Computed values

When SnSr4Te5 (space group I4/mmm, no. 139) (uniaxial [001] strain of +0.75%) is calculated with r²SCAN, the volume per atom is 37 Å³/atom. When Ir2ZnZr (space group P4/mmm, no. 123) is calculated with r²SCAN, the volume per atom is 16 Å³/atom. When MoP4Ta2Zr (space group P3m1, no. 156) is calculated with PBEsol, the volume per atom is 16 Å³/atom. We ran LDA on Ba2Zn2AsSbF2 (space group P4mm) and found that its volume per atom is 21 Å³/atom. When CdPb2SnTe4 (space group R3m, no. 160) (uniaxial [0001] strain of +1%) is calculated with HSE06, the volume per atom is 32 Å³/atom. We ran r2SCAN+D3(BJ) on Cd6S5Te (space group Cm, no. 8) and found that its volume per atom is 26 Å³/atom. We ran r²SCAN on AuV (space group P4/nmm, no. 129) and found that its volume per atom is 15 Å³/atom. We ran r²SCAN on ClGdTe (space group P4/nmm, no. 129) and found that its volume per atom is 26 Å³/atom.